Computed values

TaN (P6̄m2), interstitial P (Pᵢ) diffusion, kick-out configuration with P in place of N at the energy minimum, taken at the highest saddle for 3D migration, with 2 N and 3 Ta around P by r²SCAN => shortest P-N distance 1.77 Å, shortest P-Ta distance 2.11 Å, distance of P from the nearest ideal N site 1.49 Å, length of P's hop 1.64 Å